First-principles data

## adsorbed SiH3N(CH3)2 on the Si-terminated (10-12) surface of NbSi2 at a preadsorbed Si coverage of 13.7 atoms nm⁻², supercell area of 1.53 nm²
rev-vdW-DF2 results
remark: the surface itself rearranges; the layer has a lower arrangement that the search missed
nearest-neighbour N_ads–Si_surf distance: 2.02 angstrom
d_C–N of the adsorbed species: 1.50 angstrom
d_N–Si of the adsorbed species: 1.84 angstrom
length of the longest Si-H bond within the adsorbed species: 1.49 angstrom